DFT results

NiAl intermetallic in P6$_{3}$/mmc, #194
functional: DFT (PBEsol)
near-Fermi-level density of states (DOS, window half-width ≈ 0.2 eV): 0.322 states/eV per atom
Drude ħω_p (rms average over x, y and z): 5.909 eV
ω$_{p}$ (basal plane): 4.737 eV
ω$_{p}$ ∥ c: 7.737 eV
ρ × λ (directional average): 10.65 10⁻¹⁶ Ω m²
product of resistivity and electron mean free path in the ab plane: 14.70 10⁻¹⁶ Ω m²

Pb5C3 in Pmm2
functional: DFT (PBEsol)
near-Fermi-level density of states (DOS, window half-width ≈ 0.2 eV): 0.288 states/eV per atom

P$_{2}$O$_{2}$Se in I4/mmm, #139
functional: MACE-MPA-0 (machine-learned potential)
mean atomic volume: 14.1 Å³ per atom

La2FeAlO6 in P4/mmm
functional: CHGNet 0.3.0 (machine-learned potential)
bulk elastic modulus: 164 GPa

Mg$_{7}$SSe$_{6}$ in Imm2, #44
functional: MACE-MPA-0 (machine-learned potential)
G$_{H}$: 18.62 GPa
aggregate Young's modulus Y (VRH): 49.70 GPa
Poisson's ratio (Hill): 0.334
longitudinal sound velocity v$_{l}$ (polycrystalline): 4.981 km/s
aggregate shear-wave velocity V$_{S}$: 2.484 km/s
elastic Debye temperature θ$_{D}$: 278.1 K

SrCa3O4 in C2/m
functional: DFT (PBEsol)
a: 11.42 angstrom
b-axis lattice constant: 3.439 angstrom
cell length c: 5.977 angstrom
density ρ: 3.906 g/cm^3
mean nearest-neighbour distance: 2.386 angstrom
conventional unit cell angle β: 100.1 °

AuMn in Pm-3m, on the lattice of VMn
functional: DFT (PBE)
near-Fermi-level density of states (DOS, window half-width ≈ 0.2 eV): 0.933 states/eV per atom
Fermi-surface average of v$_{F}$: 3.856 10⁵ m/s
spin polarisation in the vicinity of the Fermi level: -56.02 %
largest local spin magnetic moment μ$_{spin}$: 3.022 μB
experimental value: unstrained AuMn (CsCl type, tetragonally distorted at room temperature, P4/mmm): ordered moment = 4.6 μB (for Mn, extrapolated to 0 K)

monoclinic HfO2 in P21/c, +3% uniaxial strain along [010], other dimensions held
functional: vdW-DF-cx
m$_{h}$* (harmonic average over directions): 2.463 m₀

BiSbSe3, sheet, +3% biaxial strain in its plane
functional: DFT (PBE)
electron affinity χ: 5.44 eV

MoTe$_{4}$Br in P-1, #2, at 4 GPa
functional: r²SCAN+D3(BJ)
m$_{h}$* (harmonic average over directions): 0.570 m₀

TaSTe in P-6m2, on the lattice of ReSTe
functional: DFT (PBEsol)
near-Fermi-level density of states (DOS, window half-width ≈ 0.2 eV): 0.916 states/eV per atom

SrCdF$_{4}$ (strontium cadmium fluoride) in R-3m, #166
functional: DFT (PBE)
remark: without LO-TO splitting
maximum zone-center phonon frequency (no LO-TO splitting): 317 cm^-1